Simulation summary

- RhPSe in P213: OFR2 energy of formation -0.7 eV/atom
- BaCuSn3 in I4mm: optPBE-vdW energy of formation -0.4 eV/atom
- ZrAu2In in Pmmm: DFT-LDA energy of formation -0.4 eV/atom
- AgAu3Cs4 in Pmm2: MACE-MPA-0 (machine-learned potential) energy of formation -0.2 eV/atom
- CaNaAt3 in P63/mmc: r2SCAN+D3(BJ)-ATM energy of formation -1.5 eV/atom
- Bi2Te5 in C2/m: rev-vdW-DF2 energy of formation 0.0 eV/atom
- Y2NO in R-3m: RPA@r2SCAN energy of formation -2.6 eV/atom
- Ag2Ga2S3Se in R3m: r2SCAN+D3(BJ) energy of formation -0.2 eV/atom